Computed values

With transition-state theory on RPBE with r2SCAN+rVV10's prefactor, we obtain for an isolated Ir adatom at the B-type step (triangular microfacet) on Re(0001) (remark: the same calculation in r2SCAN+rVV10 missed its lab check on barriers) a rate constant k(25 °C) per path for hops along the step's lower edge of 1.1 s⁻¹, a rate constant k(100 °C) per path for hops along the step's lower edge of 290 s⁻¹, a rate constant k(250 °C) per path for hops along the step's lower edge of 170000 s⁻¹ and a rate constant k(400 °C) per path for hops along the step's lower edge of 5.8e+06 s⁻¹.

Calculations on a single W adatom at a close-packed step on the Nb(110) surface with transition-state theory on r2SCAN+rVV10 with PBEsol's prefactor (remark: this method missed its lab check on barriers; the adatom is metastable, as it's lower once it enters or rearranges the surface; the slab's magnetism may be an artefact) yield a rate constant k(25 °C) per path for hops along the step's lower edge of 9400 s⁻¹, a rate constant k(100 °C) per path for hops along the step's lower edge of 430000 s⁻¹, a rate constant k(250 °C) per path for hops along the step's lower edge of 3.3e+07 s⁻¹ and a rate constant k(400 °C) per path for hops along the step's lower edge of 3.6e+08 s⁻¹.

With transition-state theory on PBEsol, we obtain for a lone Zn adatom at a square-microfaceted A step on Rh(111) (remark: the same calculation in r2SCAN+rVV10 missed its lab check on barriers) a rate constant k(25 °C) per path for hops along the step's lower edge of 39000 s⁻¹, a rate constant k(100 °C) per path for hops along the step's lower edge of 1.6e+06 s⁻¹, a rate constant k(250 °C) per path for hops along the step's lower edge of 1.1e+08 s⁻¹ and a rate constant k(400 °C) per path for hops along the step's lower edge of 1.2e+09 s⁻¹.

With transition-state theory on RPBE with PBEsol's prefactor, we obtain for a single Zn adatom at a close-packed step on the V(110) surface (remark: the same calculation in r2SCAN+rVV10 missed its lab check on barriers; the program warned about an electronic state) a rate constant k(25 °C) per path for hops along the step's lower edge of 7.2e+09 s⁻¹, a rate constant k(100 °C) per path for hops along the step's lower edge of 2.3e+10 s⁻¹ and a rate constant k(250 °C) per path for hops along the step's lower edge of 8.4e+10 s⁻¹.